a hexagonal zinc(II) selenide(10-10) slab (film thickness 3.5 Å) was studied in DFT-r2SCAN, where its ⟨d_NN⟩ equals 2.371 Å, its slab thickness between the outermost nuclei equals 1.626 Å and its shortest interatomic contact equals 2.371 Å.
Within DFT-PBEsol, a two-dimensional (2D) nanosheet of Hf₃Se₅S is found to have an ionisation energy of 6.4 eV.
InGa2Al2As5 [Cm] was studied in PET-MAD-S 1.6+D3(BJ) (machine-learned potential), where its lowest zone-center optical phonon frequency (negative if imaginary) equals 55.46 cm-1.
SnGe₄STe₄ [#160] was studied in DFT-PBEsol (remark: doubtful), where its hole effective mass (harmonic mean over directions) equals 0.086 m0.